Task: estimate the optB86b-vdW on r2SCAN geometries result for a substitutional Mn impurity at the C site in TaC (tantalum monocarbide) (Fm3̄m) (element-rich limits at μi = μi(pure element) or where a vacancy formation energy reaches zero, other compounds neglected) (remark: not checked against measurements).
Answer: solution energy (Ta-rich, Mn from bulk Mn) 4.19 eV and solution energy (C-rich, Mn from bulk Mn) 4.78 eV

Q: What does HSE06 on r2SCAN geometries give for an extra aluminum atom in compacted amorphous SiO₂ (q = +1, midgap Fermi level, mean over the most stable site in each supercell) (remark: not checked against measurements; the glass is a bond-switching model)?
A: The solution energy (against a free Al atom) is -2.96 eV.